[DFT-r2SCAN] amorphous form of InGaZnO4, Zn atom (bonded to 4 O; to 5 O without the defect; 2.58 Å from the defect) at an O vacancy (charge +2; the missing O was bonded to 2 Ga and 1 Zn; nearest metals Ga at 2.3 Å, Zn at 2.6 Å, Ga at 3.0 Å, Ga at 3.4 Å and Zn at 3.4 Å) (remark: such values missed their lab check; a learned potential made the glass): quadrupole coupling C_Q of ⁶⁷Zn = 31.7 MHz, field-gradient asymmetry η = 0.57
[DFT-r2SCAN] a-In-Zn-O (cation ratio In:Zn = 1:2), Zn atom (bonded to 4 O; 3.98 Å from the defect) (the lower in coupling of 2 such) at interstitial H (charge +1; as a hydroxyl; nearest metals Zn at 2.3 Å, In at 2.6 Å, In at 2.8 Å, In at 2.9 Å and Zn at 3.2 Å) (remark: such values missed their lab check; a learned potential made the glass; the sign means little, as η is near 1): quadrupole coupling C_Q of ⁶⁷Zn = 21.8 MHz, field-gradient asymmetry η = 0.93
[r²SCAN with semicore states] a-In-Zn-O (cation ratio In:Zn = 1:1), Zn atom (bonded to 4 O at 1.93 to 2.07 Å), sample 3, generated by quenching, no defect introduced (remark: such values missed their lab check; a learned potential made the glass): quadrupole coupling C_Q of ⁶⁷Zn = 15.8 MHz
[r²SCAN with semicore states] a-InGaZnO (In:Ga:Zn = 1:3:2), Zn atom (bonded to 4 O at 1.95 to 2.05 Å), sample 1, generated by quenching, no defect introduced (remark: such values missed their lab check; a learned potential made the glass): quadrupole coupling C_Q of ⁶⁷Zn = 23.0 MHz
[HSE06 on r²SCAN geometries] a-InGaZnO (In:Ga:Zn = 1:3:6), Zn atom (bonded to 4 O; 3.57 Å from the defect) at an O vacancy holding one H (charge +1; as H on metal; the missing O was bonded to 1 In, 1 Ga and 2 Zn; nearest metals Ga at 1.9 Å, Zn at 2.0 Å, Zn at 2.4 Å, In at 2.8 Å and Zn at 3.6 Å) (remark: such values missed their lab check; a learned potential made the glass): quadrupole coupling C_Q of ⁶⁷Zn = 18.1 MHz
[LAK on r²SCAN geometries] amorphous In-Ga-Zn oxide (In:Ga:Zn = 1:1:4), Zn atom (bonded to 4 O; 3.30 Å from the defect) at interstitial H (charge +1; as a hydroxyl; nearest metals In at 2.5 Å, Zn at 2.5 Å, Zn at 2.5 Å, Zn at 2.7 Å and In at 2.8 Å) (remark: such values missed their lab check; a learned potential made the glass; includes a lasting rearrangement of the glass): quadrupole coupling C_Q of ⁶⁷Zn = 27.5 MHz
[DFT-r2SCAN] amorphous In-Ga-Zn oxide (In:Ga:Zn = 4:1:1), Zn atom (bonded to 4 O; to 5 O without the defect; 2.74 Å from the defect) at an O vacancy (charge +2; the missing O was bonded to 2 In, 1 Ga and 1 Zn; nearest metals Ga at 2.3 Å, In at 2.3 Å, In at 2.5 Å, Zn at 2.7 Å and In at 3.6 Å) (remark: such values missed their lab check; a learned potential made the glass; includes a lasting rearrangement of the glass): quadrupole coupling C_Q of ⁶⁷Zn = 26.5 MHz, field-gradient asymmetry η = 0.61
[HSE06 on r²SCAN geometries] amorphous In-Ga-Zn oxide (In:Ga:Zn = 3:1:2), Zn atom (bonded to 4 O at 1.92 to 2.02 Å), defect-free, quenched sample 3 (remark: such values missed their lab check; a learned potential made the glass): quadrupole coupling C_Q of ⁶⁷Zn = 20.0 MHz